crystal, space group, case, method, remark, result
α-Al2O3, R-3c, "Ge on Al's site next to Zn on Al's site, charge +1, spin 1/2, about C1 symmetry, nucleus: Ge with 6 O at 1.81 to 1.96 Å, part of the defect, 3.22 Å from the atom with the most spin", PBEsol on HSE06 geometries, -, quadrupole coupling eQVzz/h of ⁷³Ge 13.3 MHz; net spin on the atom (in its Voronoi cell) 0.000 electrons
amorphous Ga-Zn oxide (Ga:Zn = 1:1), -, "O atom (bonded to 2 Ga and 1 Zn at 1.81 to 1.93 Å), defect-free, quenched sample 7", LAK on r2SCAN geometries, such values missed their lab check; a learned potential made the glass, quadrupole coupling C_Q of ¹⁷O 4.73 MHz
orthorhombic HfO2, Pca21, "titanium at the hafnium position, charge -1, spin 1/2, about C1 symmetry, nucleus: O with 2 Hf at 2.01 to 2.10 Å and 1 Ti at 2.11 Å, 2.11 Å from the atom with the most spin", HSE06, the electron may be partly the host's own, principal ¹⁷O hyperfine value (smallest in size) 0.15 MHz; principal ¹⁷O hyperfine value (middle in size) 4.44 MHz; principal ¹⁷O hyperfine value (largest in size) 4.61 MHz; core-polarization part of the isotropic ¹⁷O hyperfine coupling -0.14 MHz
the reaction CH* → C* + H* on Rh(211) precovered with 5.6 C per nm², -, 1.07 nm² cell, optB88-vdW//rev-vdW-DF2, the same calculation in rev-vdW-DF2 missed its lab check on clean surfaces' barriers; the layer has a lower arrangement that the search missed; the surface itself rearranges; counts from the reactant's rearranged layer, "energy of the transition state less that on the clean surface, both relative to the gas 0.52 eV"
I-exchanged Si(110):H (one H per top Si atom) with 0.8 H per nm² converted to I, -, surface area of 1.25 nm² per cell, r2SCAN+rVV10, -, mean Bader charge (added I bonded to 1 Si) -0.54 e; mean I-Si bond length (added I bonded to 1 Si) 2.489 Å
cubic Mo, Im-3m, "interstitial H paired with interstitial O, 108-site supercell, pair separation 2.29 Å, 1 common host neighbor, H coordinated by 4 Mo and O by 4 Mo", RPBE on rescaled r2SCAN geometries, not checked against measurements, binding energy (positive if they attract) 0.211 eV
wurtzite AlN, P63mc, "calcium at the aluminum position neighboring zirconium at the aluminum position, charge +1, spin 1/2, about C1 symmetry, nucleus: Al with 4 N at 1.86 to 1.94 Å, 1.94 Å from the atom with the most spin", HSE06, the isotropic part lacks core polarization, principal ²⁷Al hyperfine value (smallest in size) -18.8 MHz; principal ²⁷Al hyperfine value (middle in size) -21.0 MHz; principal ²⁷Al hyperfine value (largest in size) -21.9 MHz
Pt diffusion along the (10-12)[1-210] symmetric tilt grain boundary in hcp Ru, -, -, PBEsol, the same calculation in r2SCAN missed its lab check, segregation energy from its most stable site in bulk Ru (negative if bound) -0.17 eV